DFT results

r2SCAN+rVV10 gives a neutral Sc atom on Ga's site in 2×2 Ga adatom structure of clean GaN(000-1) (surface supercell of 1.05 nm²) (remark: this method missed its lab check) an energy of segregation from the sixth atomic layer into an adatom's place, negative when favourable of -1.67 eV, a ΔE_seg from layer 6 to layer 2, negative when the atom prefers layer 2 of -1.34 eV and a segregation energy to the 4th atomic layer from the 6th (negative = energetically favored) of -0.05 eV.